We ran r2SCAN on Pt9Fe2Mn in P4/mmm, tetragonal (remark: not the ground state) and found that its density is 17.98 g/cm³, its mean distance to the nearest neighbour is 2.736 Å, its lattice constant a is 3.892 Å, its lattice constant c is 11.72 Å and its mean distance from the Fe site to its 12 nearest neighbours is 2.747 Å.